trigonal ordered Ga0.5Al0.5P0.5Sb0.5 in P3m1, (0001) plane strained biaxially by +3%, remaining dimensions unchanged; PET-OMAD-S (machine-learned potential); strain energy 17.65 meV atom⁻¹; mean in-plane normal stress in the tension-positive convention 3.650 GPa
hexagonal Cs6NiCdO2 in P-6m2, biaxial ε∥ = -0.5%, (10-10) plane; MACE-MPA-0 (machine-learned potential); volume 49 Å3/atom